DFT results

Q: What does DFT (r2SCAN) give for Ga segregated at the Σ5 (310)[001] symmetric tilt grain boundary in fcc Ag (most stable site, one solute atom per 1.07 nm²)?
A: The closest Ga-Ag separation at the solute atom is 2.55 angstrom, the atoms-in-molecules (AIM) charge of the Ga solute atom is 0.28 e and the gallium solute atomic volume from Voronoi analysis is 17.3 Å³.